Within MACE-MPA-0 (machine-learned potential), ordered PbHf0.8Zr0.2O3 (space group Cmm2, #35) is found to have a minimum optical phonon frequency ω_min at the Γ point (imaginary modes negative) of -59.57 cm^-1.
tetragonal PtS was studied in optB88-vdW, where its minimum optical phonon frequency ω_min at the Γ point (imaginary modes negative) equals 97.60 cm^-1.
Within DFT-PBEsol, HfWAl (space group P-6m2, #187) is found to have a minimum optical phonon frequency ω_min at the Γ point (imaginary modes negative) of -72.10 cm^-1.
PbCd3S4 (space group R3m, #160) was studied in SevenNet-0 (machine-learned potential), where its minimum optical phonon frequency ω_min at the Γ point (imaginary modes negative) equals 13.60 cm^-1.